First-principles data

* Pd4CaSi3 (P21/m, #11): r2SCAN meta-GGA net spin moment 0.00 μB per atom
* stannite Cu2CdSiTe4 (I-42m): r2SCAN meta-GGA net spin moment 0.00 μB per atom
* Tl3Sr2Li (Cm, #8): r2SCAN meta-GGA net spin moment 0.00 μB per atom
* TiTe3 (P21/m, #11): r²SCAN+rVV10 net spin moment 0.00 μB per atom
* BiHgSb (Cm, #8): DFT (PBEsol) net spin moment 0.00 μB per atom
* AgNpSe2 (P21/c): r2SCAN meta-GGA net spin moment 1.00 μB per atom
* Zn2Ir2La (P4/mmm, #123): r2SCAN meta-GGA net spin moment 0.00 μB per atom
* Sc5Sb4Te (Immm, #71): r²SCAN+rVV10 net spin moment 0.00 μB per atom
* CdAuLa (P-62m, #189): DFT (PBEsol) net spin moment 0.00 μB per atom
* Ba4Nd4Zn3PtO15 (P63mc): r²SCAN+rVV10 (remark: 4f moments left out) net spin moment 0.00 μB per atom
* V3NbO10 (P-4m2, #115): r²SCAN+rVV10 net spin moment 0.00 μB per atom
* FeNd3O6 (Cmc21, #36): r2SCAN meta-GGA (remark: 4f moments left out) net spin moment 0.50 μB per atom
* Sb3OTe3 (P63/m): r²SCAN+rVV10 net spin moment 0.00 μB per atom
* InAl4As5 (Imm2): r²SCAN+rVV10 net spin moment 0.00 μB per atom
* Dy2SrO4 (Pnma, #62): PBE0 (remark: 4f moments left out) net spin moment 0.00 μB per atom
* Fe2ZnCl8 (C2/m, #12): r²SCAN+U+rVV10 net spin moment 0.00 μB per atom
* Zr2HfN4 (Cmcm, #63): HSE06 hybrid DFT net spin moment 0.00 μB per atom
* CuIr3 (Pm-3m, #221): r2SCAN meta-GGA net spin moment 0.00 μB per atom
* OsKF6 (R-3, #148): r2SCAN meta-GGA net spin moment 0.00 μB per atom
* 4H-SnSe2: HSE06+D3 net spin moment 0.00 μB per atom
* La4Sb2Te (I4/mmm, #139): r²SCAN+rVV10 net spin moment 0.00 μB per atom
* Mg2SrP2 (P-3m1, #164): r2SCAN meta-GGA net spin moment 0.00 μB per atom
* GeO (P212121, #19): r2SCAN meta-GGA net spin moment 0.00 μB per atom
* FeMoSi (Pnma, #62): r2SCAN meta-GGA net spin moment 0.00 μB per atom